At the HSE06 level, HfSiO4 [No. 65] shows a calculated direct band gap of 3.52 eV.
At the an index that was given by hand level, CaGdPd2As2 [No. 194] (gap: HSE06) (remark: with an index that was given by hand) shows a best focus (BF) difference between two pitches on the photomask of 10.2 nm, a film thickness required to reach an optical density of 3 at 193 nm of 70 nm, a dense-line contrast of the mask of 95.0 % and a refractive index n of the film at 193 nm of 1.25.
At the DD-RSH-CAM with spin-orbit coupling level, LaYO2(O2) [No. 8] shows a calculated VBM–CBM gap of 6.93 eV.
According to r²SCAN, Sc6Ni5(100) [No. 71] (spin polarization neglected) has a surface energy γ of 1.42 J m⁻².
According to r²SCAN, TaMn2Pt9 [No. 123] has a maximum atomic magnetic moment μ_max of 4.15 μ_B, a saturation magnetization of 0.63 T, an abs(P(EF)) of 21 % and an energy of the lowest non-ferromagnetic order relative to the ferromagnetic state of 5 meV per magnetic atom.
According to Boltzmann equation in r²SCAN, spinel CdFe2O4 [Fd-3m] (temperature: 300) has a ⟨Γ/ω⟩ (phonon BTE, r2SCAN, 300 K) of 3.92 % and a coherence fraction κC/(κP + κC) at room temperature from r2SCAN BTE calculations of 8.47 %.
At the r²SCAN level, CuHg2AlS4 [No. 121] (temperature: 300) shows a κL along the highest-κ direction at room temperature (r2SCAN, BTE) of 1.01 W m⁻¹ K⁻¹, an average LTC at room temperature excluding isotope scattering, from r2SCAN Boltzmann transport calculations of 0.87 W m⁻¹ K⁻¹, a four-phonon (4ph) share of scattering among the phonons responsible for heat transport at room temperature from the Peierls–Boltzmann equation in r2SCAN of 39.6 %, a Λ at κ_cum/κL = 0.5 (r2SCAN phonon BTE, 300 K) of 7.0 nm, a lattice thermal conductivity κa at room temperature from r2SCAN BTE calculations of 1.01 W m⁻¹ K⁻¹ and a lattice contribution to the thermal conductivity along b at room temperature (Boltzmann transport, r2SCAN meta-GGA) of 1.01 W m⁻¹ K⁻¹.
At the r²SCAN level, LaCu6Ag6 [No. 71] shows a shear modulus of 34 GPa and an elastic modulus of 94 GPa.